DFT results

Calculations on La6Co13Sn in I4/mcm with DFT-r2SCAN yield a site-resolved magnetic moment (Sn) of -0.04 μ_B.